Simulation summary

Task: estimate the the Bethe-Salpeter equation (on r2SCAN's bands) result for dimorphite (As4S3).
Answer: BSE binding energy of the lowest singlet exciton 0.627 eV, E(first bright exciton) − E(S1) 322 meV, energy difference ΔE between the first non-dark singlet state and the lowest singlet state 322 meV, total oscillator strength density of the lowest-lying bright exciton 0.14 per nm³, oscillator strength of the first bright exciton along its strongest polarization direction 0.4 per nm³ and energy of the lowest singlet exciton relative to the lowest triplet 192.3 meV

Q: What does the Bethe-Salpeter equation (on r2SCAN's bands) give for monoclinic PdSe2O5 [C2/c]?
A: The BSE binding energy of the lowest singlet exciton is 1.223 eV, the energy difference ΔE between the first non-dark singlet state and the lowest singlet state is 1214 meV and the energy of the lowest singlet exciton relative to the lowest triplet is 701.3 meV.

Task: estimate the the Bethe-Salpeter equation (on r2SCAN's bands) result for Cs2SiS3 [C2/m] (gap: HSE06).
Answer: BSE binding energy of the lowest singlet exciton 1.219 eV, E(first bright exciton) − E(S1) 732 meV, energy difference ΔE between the first non-dark singlet state and the lowest singlet state 555 meV, total oscillator strength density of the lowest-lying bright exciton 0.44 per nm³, oscillator strength of the first bright exciton along its strongest polarization direction 1.3 per nm³ and energy of the lowest singlet exciton relative to the lowest triplet 179.5 meV

Task: estimate the the Bethe-Salpeter equation (on r2SCAN's bands) result for KZr2(AsO4)3 [R-3c].
Answer: BSE binding energy of the lowest singlet exciton 1.422 eV, E(first bright exciton) − E(S1) 260 meV and energy difference ΔE between the first non-dark singlet state and the lowest singlet state 260 meV

Task: estimate the the Bethe-Salpeter equation (on r2SCAN's bands) result for monoclinic Li5SbO5 [C2/m] (gap: HSE06).
Answer: BSE binding energy of the lowest singlet exciton 0.935 eV, E(first bright exciton) − E(S1) 434 meV, energy difference ΔE between the first non-dark singlet state and the lowest singlet state 434 meV, total oscillator strength density of the lowest-lying bright exciton 1.21 per nm³, oscillator strength of the first bright exciton along its strongest polarization direction 3.6 per nm³ and energy of the lowest singlet exciton relative to the lowest triplet 240.1 meV

Q: What does the Bethe-Salpeter equation (on r2SCAN's bands) give for monoclinic Ca2Sn3O8 [C2/m] (gap: HSE06)?
A: The BSE binding energy of the lowest singlet exciton is 0.517 eV, the E(first bright exciton) − E(S1) is 110 meV, the energy difference ΔE between the first non-dark singlet state and the lowest singlet state is 110 meV, the total oscillator strength density of the lowest-lying bright exciton is 0.48 per nm³ and the oscillator strength of the first bright exciton along its strongest polarization direction is 1.4 per nm³.

Q: What does the Bethe-Salpeter equation (on r2SCAN's bands) give for monoclinic Mg2Si5N8 [Cc] (gap: HSE06)?
A: The BSE binding energy of the lowest singlet exciton is 0.415 eV and the energy difference ΔE between the first non-dark singlet state and the lowest singlet state is 0.000 meV.

Task: estimate the the Bethe-Salpeter equation (on r2SCAN's bands) result for antiperovskite Na3OBr (gap: HSE06).
Answer: BSE binding energy of the lowest singlet exciton 0.574 eV, E(first bright exciton) − E(S1) 0.000 meV, energy difference ΔE between the first non-dark singlet state and the lowest singlet state 0.000 meV, total oscillator strength density of the lowest-lying bright exciton 1.97 per nm³ and oscillator strength of the first bright exciton along its strongest polarization direction 2.0 per nm³

Task: estimate the the Bethe-Salpeter equation (on r2SCAN's bands) result for columbite-type MgNb2O6 (gap: HSE06).
Answer: BSE binding energy of the lowest singlet exciton 0.926 eV, E(first bright exciton) − E(S1) 10 meV, energy difference ΔE between the first non-dark singlet state and the lowest singlet state 10 meV, total oscillator strength density of the lowest-lying bright exciton 0.15 per nm³, oscillator strength of the first bright exciton along its strongest polarization direction 0.5 per nm³ and energy of the lowest singlet exciton relative to the lowest triplet 319.2 meV

Task: estimate the the Bethe-Salpeter equation (on r2SCAN's bands) result for orthorhombic La3GaO6 [Cmc2_1] (gap: HSE06).
Answer: BSE binding energy of the lowest singlet exciton 0.691 eV, E(first bright exciton) − E(S1) 103 meV, energy difference ΔE between the first non-dark singlet state and the lowest singlet state 90 meV, total oscillator strength density of the lowest-lying bright exciton 0.32 per nm³, oscillator strength of the first bright exciton along its strongest polarization direction 1.0 per nm³ and energy of the lowest singlet exciton relative to the lowest triplet 116.7 meV

Q: What does the Bethe-Salpeter equation (on r2SCAN's bands) give for triclinic La8Sc7SbO24 [P-1]?
A: The BSE binding energy of the lowest singlet exciton is 0.446 eV and the energy of the lowest singlet exciton relative to the lowest triplet is 214.3 meV.

Q: What does the Bethe-Salpeter equation (on r2SCAN's bands) give for orthorhombic BaY2S4 [Pnma]?
A: The BSE binding energy of the lowest singlet exciton is 0.183 eV, the energy difference ΔE between the first non-dark singlet state and the lowest singlet state is 183 meV and the energy of the lowest singlet exciton relative to the lowest triplet is 4.9 meV.

Task: estimate the the Bethe-Salpeter equation (on r2SCAN's bands) result for rhombohedral Zn2P2S6 [R-3] (gap: HSE06).
Answer: BSE binding energy of the lowest singlet exciton 0.322 eV, E(first bright exciton) − E(S1) 126 meV, energy difference ΔE between the first non-dark singlet state and the lowest singlet state 126 meV, total oscillator strength density of the lowest-lying bright exciton 0.33 per nm³ and oscillator strength of the first bright exciton along its strongest polarization direction 0.5 per nm³

Q: What does the Bethe-Salpeter equation (on r2SCAN's bands) give for BiAlS3 [Ama2]?
A: The BSE binding energy of the lowest singlet exciton is 0.175 eV, the E(first bright exciton) − E(S1) is 18 meV, the energy difference ΔE between the first non-dark singlet state and the lowest singlet state is 6 meV, the total oscillator strength density of the lowest-lying bright exciton is 0.26 per nm³, the oscillator strength of the first bright exciton along its strongest polarization direction is 0.8 per nm³ and the energy of the lowest singlet exciton relative to the lowest triplet is 165.2 meV.

Task: estimate the the Bethe-Salpeter equation (on r2SCAN's bands) result for monoclinic RbKCO3 [C2/c].
Answer: BSE binding energy of the lowest singlet exciton 2.027 eV, energy difference ΔE between the first non-dark singlet state and the lowest singlet state 1810 meV and energy of the lowest singlet exciton relative to the lowest triplet 287.1 meV

Q: What does the Bethe-Salpeter equation (on r2SCAN's bands) give for monoclinic Sr3Ga2O6 [P2_1] (gap: HSE06)?
A: The BSE binding energy of the lowest singlet exciton is 0.538 eV, the E(first bright exciton) − E(S1) is 48 meV, the energy difference ΔE between the first non-dark singlet state and the lowest singlet state is 0.000 meV, the total oscillator strength density of the lowest-lying bright exciton is 0.46 per nm³ and the oscillator strength of the first bright exciton along its strongest polarization direction is 1.4 per nm³.